Calculated properties

transition-state theory on HSE06-D3(BJ)//r2SCAN+rVV10 with a CCSD(T) cluster correction predicts that the etch step (*Si)3SiF + H2O(g) → (*Si)2SiF(OH) + *SiH (H2O breaking the Si-Si back bond) on (111)-oriented silicon in which every top surface atom carries one F atom (1.15 nm² supercell) (remark: r2SCAN+rVV10 missed its lab check on barriers) has a log10 of the reaction rate per free site in s⁻¹ from the gas phase at 1 Torr and 25 °C of -21.8, a log10 of the reaction rate per free site in s⁻¹ from the gas phase at 1 Torr and 250 °C of -11.5, a log10 of the reaction rate per free site in s⁻¹ from the gas phase at 1 Torr and 600 °C of -5.9 and a log10 of the forward rate constant (s⁻¹) at 25 °C, starting from the adsorbed reactant of -14.7. r2SCAN+rVV10 gives a surface Si atom (bonded to 4 O; 1.4 Å below the surface's top heavy atom; one of 4 alike) of α-cristobalite SiO2(101) with 4.9 single silanols per nm² a Si-O bond length (min) of 1.62 angstrom and a maximum Si–O bond length of 1.63 angstrom. binary-encounter-Bethe (BEB) theory on Hartree-Fock orbitals with an ωB97M-V threshold predicts that gaseous InMe2(OSiH3) (name: dimethyl(siloxo)indium) (remark: not checked against measurements) has a total EI cross section (70 eV) of 15.1 Å², a total EI cross section (100 eV) of 14.8 Å², a total EI cross section (200 eV) of 11.9 Å², a total EI cross section (500 eV) of 7.16 Å² and a total EI cross section (1000 eV) of 4.39 Å². r2SCAN+rVV10 predicts that the etch reaction HfF4(s) + 4 HBr(g) → HfBr4(g) + 4 HF(g) of bulk solid HfF4 in C2/c has a total reaction energy per atom removed of 3.48 eV. TASK on r2SCAN geometries predicts that Si3Ge (P-4m2) with P on 2.08% of the Si sites (7.5×10²⁰ cm⁻³) (ordered alloy, periodic array of neutral dopants, site beside 4 Si, at the undoped r2SCAN lattice, site symmetry -42m, no spin-orbit coupling) (remark: the same calculation in HSE06 missed its lab check; another form is close in energy, and other methods may prefer it) has a Drude effective mass in the c direction of the dopant-free host with the same number of electrons in rigid bands of 0.404 m0 and an optical mass tensor component normal to c for undoped host bands rigidly filled to the same electron density of 0.450 m0. LAK on r2SCAN geometries predicts that an In atom (neighbours O at 2.10, 2.11, 2.17, 2.19 and 2.44 Å; nearest metal In at 3.23 Å; 3.72 Å from the defect) at an O vacancy (charge +1; the missing O was bonded to 4 In; nearest metals In at 2.0 Å, In at 2.2 Å, In at 2.3 Å, In at 3.0 Å and Ga at 3.2 Å) in amorphous In-Ga-O with In:Ga = 3:1 (remark: not checked against measurements; a learned potential made the glass; it may ionize in a larger cell; the isotropic part lacks core polarization; this form is never the stable one in HSE06) has a ¹¹⁵In isotropic hyperfine coupling constant of 138 MHz, a ¹¹⁵In hyperfine coupling tensor principal component (smallest in magnitude) of 137 MHz, a ¹¹⁵In hyperfine interaction along the principal axis of second-strongest coupling of 138 MHz and a principal ¹¹⁵In hyperfine coupling constant of greatest magnitude of 140 MHz. r2SCAN molecular dynamics gives the recoil ejection of Cl from the surface of Cl-modified Cu(110) (1.4 Cl nm⁻² added to the bare surface) (outermost Cl atom with 2 Cl-Cu bonds to the surface, 4.014 eV recoil along the outward surface normal, 0.72 nm² cell, 0 K, single trajectory) (remark: the fragment may still share charge with the slab where its flight was stopped) an outward z-displacement of Cl at time 13.04 fs of 0.59 angstrom, an outward z-displacement of Cl at time 24.44 fs of 1.03 angstrom, an outward z-displacement of Cl at time 40.91 fs of 1.56 angstrom, an outward z-displacement of Cl at time 57.68 fs of 2.00 angstrom and an outward z-displacement of Cl at time 81.7 fs of 2.53 angstrom. transition-state theory on optB88-vdW//r2SCAN+rVV10 predicts that the reaction HfCp(NMe2)3 → Hf(C5H5)(NMe2)2* + NMe2* (HfCp(NMe2)3 = (cyclopentadienyl)tris(dimethylamido)hafnium) at a full inhibitor layer of 1-hexyne (bound by BuCCH → C6H9* + ½ H2; 5.4 per nm²) on bare W(110) (1.48 nm² cell, gas at 10 Pa) (remark: not checked against measurements; from a constrained structure, not a true saddle; the final products' energy is unknown; with estimated vibrations) has a log10(r_net / s⁻¹) per site at 150 °C, competing reactions neglected of -115.0, a log10(r_net / s⁻¹) per site at 250 °C, competing reactions neglected of -94.3 and a log10(r_net / s⁻¹) per site at 350 °C, competing reactions neglected of -80.3.